Calculated properties

| Formula | Symmetry | System | Functional | Calculated direct band gap [eV] | experimental value |
|---|---|---|---|---|---|
| Zn$_2$SeTe | Pm, monoclinic | (001) in-plane biaxial strain of -2.25% | r²SCAN | 1.500 | unstrained ZnSe0.5Te0.5 (alloy, F-43m): band gap 2.12 eV |